Calculated properties

Within RPBE//r2SCAN+rVV10, the reaction HCl(g) → HCl(surface, split or whole) on a-SiO<sub>2</sub> (free OH termination) + 4.1 HCl(ads)/nm² in a rearranged geometry (surface area of 1.45 nm² per cell) (remark: not checked against measurements; a rebuilt layer, which a real surface needn't reach; its edge-sharing tetrahedra may be unusually reactive; one patch of a glass that a learned potential made) is found to have a mean reaction energy (from zero up to this coverage) of -0.61 eV and a mean reaction energy (from 2.8 per nm² up to this coverage) of -0.06 eV.